First-principles data

Crystal, Symmetry, Functional, Formation energy [eV atom⁻¹]
Gd3In5O12, R-3, r2SCAN, -2.52
Cs2MnVSe4, P4222, r2SCAN+rVV10, -1.16